Compound	System	Method	Remark	Product-state length of the new H-Hf bond [angstrom]
amorphous HfF<sub>4</sub> (a-HfF<sub>4</sub>)	ligand transfer F* + AlH(CH3)2 → H* + AlF(CH3)2, which hands H to a top Hf atom (originally bonded to 6 F), in-plane supercell area: 1.39 nm2	r2SCAN+rVV10	one site of one small amorphous model	1.82